Ti8Mo2NiPd (No. 139) | r2SCAN+rVV10 | electronic DOS in a window of about ±0.4 eV centered on the Fermi energy: 1.258 states/eV per atom
ZrTi2O6 (Cm) | GGA-PBEsol | static k value: 34.6
Al3BN2P2 (No. 115), at 12 GPa | MS2 | volume per atom: 12.0 Å3/atom
WRu2Zn (No. 225) | PBEsol+DMFT | largest lasting magnetic moment of any d shell in the paramagnetic regime: 0.051 μB | highest instantaneous on-site magnetic moment of the d electrons: 1.463 μB | quasiparticle mass enhancement 1/Z: 1.068